{"compound": "a-InGaZnO4 obtained at a quenching rate of 3 K ps⁻¹", "system": "O atom (bonded to 2 In and 1 Ga at 1.83 to 2.14 Å), quenched structure 2, no defects", "method": "LAK on r2SCAN geometries", "remark": "such values missed their lab check; a learned potential made the glass", "¹⁷O quadrupolar coupling constant C_Q [MHz]": 5.23}